DFT results

Compound & Symmetry & experiment & Functional & E_f [eV per atom] \\
\hline
NaV2O4 & I41/amd & - & r2SCAN & -2.47 \\
VMnAs2 & Pmc21 & - & r2SCAN & -0.52 \\
Ca3Mg3Sb4 & R-3m & - & r2SCAN & -0.95 \\
LiBaI3 & Cmcm & - & r2SCAN & -1.80 \\
orthorhombic LaVO3 & - & - & r2SCAN+U & -3.27 \\
Cs2Tl2Bi & Cmce & - & PBE & -0.28 \\
LiNiCo3S4 & P-42m & - & r2SCAN & -0.55 \\
rhombohedral GeSb2Te4 & - & formation enthalpy = -79.14 kJ/mol (layered tetradymite-like, 298 K, silver-saturated, extrapolated from 455-505 K, EMF of galvanic cells) & vdW-DF3-opt2 & -0.11 \\
PbSnS2 & Pmn21 & - & r2SCAN+rVV10 & -0.58 \\
AuAlO2 & R-3m & - & r2SCANh & -2.09 \\
Co2B2O5 & P-1 & - & PBE & -1.57 \\
NbNS4 & P-1 & - & r2SCAN+rVV10 & -0.61 \\